| Compound | Space group | System | Method | Result |
|---|---|---|---|---|
| Nb5Sn | Cmmm | - | vdW-DF3-opt1 | density of states within about 0.2 eV of the Fermi level 0.897 states/eV per atom |
| trigonal CoPd₂Si₆ (cobalt palladium silicide) | P-3m1, trigonal | - | r2SCAN | volume 14.6 Å³/atom |
| tetragonal ordered Cd₀.₂Mg₀.₈O | I-4m2, tetragonal | +2.25% [001]/[100] shear strain | r²SCAN+D4 | mean electronic relative permittivity 3.245; long-wavelength refractive index (mean over directions) 1.802 |
| triclinic AlInGa₄P₄Sb₂ | P1, triclinic | - | r²SCAN+SOC | formation energy -0.39 eV/atom |
| IrGaAl2 | Cmcm | on the lattice of CoGaAl2 | r2SCAN | density of states within about 0.2 eV of the Fermi level 0.271 states/eV per atom |
| ScCu5 | P6/mmm | - | PBEsol | volume 13.5 Å³/atom |
| monoclinic HfPtS₄ (hafnium platinum sulfide) | C2/m, monoclinic | - | r²SCAN+D3(BJ) | lattice constant a 6.199 Å; lattice constant b 3.581 Å; lattice constant c 11.11 Å; density 6.756 g/cm³; mean distance to the nearest neighbour 2.462 Å; mean distance from Hf to its 6 nearest neighbours 2.529 Å |
| monoclinic VTeSe | P2/m, monoclinic | - | HSEsol | calculated band gap 0.00 eV |